Simulation summary

crystal, symmetry, system, theory, remark, result
β-Si3N4(0001) with 6.0 NH2 and 6.0 NH per nm², -, "band of the antisymmetric C-H stretch of CH3 bonded to N (the lower in wavenumber of 2 such; 2 modes per cell) at the reacting site after the step N-H* + Mo(NtBu)2(NMe2)2 → N-Mo(NtBu)2(NMe2)* + HNMe2, 1.5 nm² cell", PBEsol, the product may have lower forms, mean bond distance of the stretching bonds 1.111 Å
"hydroxylated monoclinic HfO2(001), with 7.6 bridging OH per nm²", -, "band of the O-H stretch of weakly hydrogen-bonded OH bonded to two Hf (one mode per cell) at the reacting site before the step O-H* + O-MoO2Cl* → (O)2MoO2* + HCl (earlier: MoO2Cl2 binds at O-H and loses Cl as HCl), 1.1 nm² cell", rev-vdW-DF2, not checked against measurements, per-cell infrared absorption intensity for light polarized normal to the surface 33 km/mol
Si(100)-(2×1):Cl with one Cl on each dimer atom, -, "etch step (*Si)2(*SiCl)GeCl + Cl(g) → (*Si)(*SiCl)GeCl2 + *Si• (Cl• breaking the Ge-Si back bond, from the Ge side; Ge in place of the reacting Si atom), 1.18 nm² cell", r2SCAN+rVV10, not checked against measurements; without the halogen atom's spin-orbit coupling, "adsorption energy of the reactant in the initial state, negative when bound -0.33 eV; product energy with respect to the separated reactants -1.19 eV"
amorphous InGaZnO4, -, "reaction In-O + HCl → In-Cl + H-O of one molecule with one In-O bond, at one 2.12 Å bond picked for a low transition state, with the attacked In bonded to 6 O, and the leaving O to 1 Zn and 2 In at angles of 116° and 138° to the bond, in the product", r2SCAN+rVV10, a learned potential made the glass; other bonds change too; the molecule falls apart with no barrier, net charge on the attacked In by Bader partitioning 1.92 e; net Bader charge on the departing O -1.27 e; Bader charge of the molecule-derived Cl -0.65 e; q_Bader(transferred H) 0.60 e
"H_i defect in amorphous In-Ga-Mg oxide, cation ratio In:Ga:Mg = 1:1:1", -, "154-atom sample no. 1, Fermi level at the conduction band minimum, against ½H2", HSE06 (relaxed in HSE06), a learned potential made the glass; not checked against measurements; includes a lasting rearrangement of the glass, lowest formation energy over all sites for a hydroxyl next to two trapped electrons at charge -1 -0.85 eV
(111) face of β-PbF2, -, "reaction Pb* + F* + SiBr4(g) → PbBr* + SiFBr3(g) at a top Pb atom (originally bonded to 7 F), 1.35 nm² cell", rev-vdW-DF2//r2SCAN+rVV10, not checked against measurements; may include a rearrangement of the surface, reaction energy of the ligand's uptake -0.57 eV
the aqueous cleavage of the Ga-P bond of Ga(OH)2(H2O)-PH2 (a cluster model of GaP) by water, -, "2 further explicit waters, in pure water, hydrolysis", ωB97M-V/C-PCM//B3LYP-D4, this method missed its lab check; includes the metal's uptake of water; the metal may hold too few waters, "Gibbs free energy of the intermediate (bond intact, no new ligand other than water on the metal) relative to the separated reactants at 25 °C -2.9 kJ mol⁻¹"
rutile TiO2, No. 136, "vacancy on the oxygen sublattice adjacent to a gallium-on-titanium substitution (V(O)–Ga(Ti)), charge +2, spin 1/2, about C1 symmetry, nucleus: Ti with 6 O at 1.80 to 2.18 Å, 2.18 Å from the atom with the most spin", HSE06, -, smallest-magnitude principal value of the ⁴⁷Ti hyperfine tensor 2.39 MHz; principal titanium-47 hyperfine parameter of intermediate magnitude 2.70 MHz; largest-magnitude principal value of the ⁴⁷Ti hyperfine tensor 3.05 MHz; core-polarization contribution to the ⁴⁷Ti isotropic hyperfine coupling -0.63 MHz
gaseous HfCl(OH)3, -, name: chlorotrihydroxohafnium, binary-encounter-Bethe (BEB) theory on G0W0 levels//ωB97X-D3(BJ), not checked against measurements, 100 eV total electron ionisation (EI) cross-section 13.7 Å²; 200 eV total electron ionisation (EI) cross-section 11.3 Å²; 500 eV total electron ionisation (EI) cross-section 6.81 Å²; 1000 eV total electron ionisation (EI) cross-section 4.18 Å²
hydroxylated cubic bixbyite In2O3(111) (3.4 bridging OH/nm²), -, "surface O atom (bonded to 2 H and In; donating 2 H bonds to O; 0.7 Å above the adsorbate-free surface's top heavy atom) beside reacted hexafluoroacetylacetone (enol) (split into C5HF6O2 (on In) and H (on O)), coverage 0.56 per nm²", r2SCAN ΔSCF on r2SCAN+rVV10 geometries, "its lab check passed, but had no case like this; other products may be lower", BE(O 1s) relative to E_vac of the surface prior to adsorption (single-line experimental calibration) 538.15 eV; O 1s CLS relative to the substrate component 4.28 eV; initial-state contribution to the O 1s core-level shift relative to the substrate peak 2.12 eV; final-state contribution to the O 1s core-level shift relative to the substrate peak 2.16 eV
bare (10-10) surface of AlN, -, "ordered monolayer of the thiol C6H5F9S (R-SH → RS* + H*, R = 1H,1H,2H,2H-perfluorohexyl, H* on a surface anion), 2.16 molecules per nm², 1 per cell", rev-vdW-DF2, this kind of calculation missed its lab check, "monolayer thickness (top atom of the uncoated surface to top atom of the molecules, excluding H) 6.8 Å"
wurtzite BeO, P63mc, "C migration by the vacancy mechanism, path: the lowest for long-range travel within one plane, on O's site, paired with a vacancy of O, charge -2", PBEsol, a rival form or path lies close; not checked against measurements, "ΔVm (> 0 if the migration barrier rises under compression) 6.2 Å³; dE_m/dε for in-plane biaxial strain, (001) plane (ε > 0 in tension) -149 meV/%; (∂Em/∂ε)_min over orientations, uniaxial stress along [100], tension positive -135 meV/%; largest (most positive) strain coefficient of the migration energy among orientations, under uniaxial tension along [100] 4 meV/%"